MgAuAg3 (C2/c, No. 15) by r2SCAN+D4+SOC → density of states N(E) averaged over approximately EF ± 0.4 eV 0.262 states/eV per atom
MgRhGa (P31m, No. 157) by HSEsol → density of states N(E) averaged over approximately EF ± 0.4 eV 0.306 states/eV per atom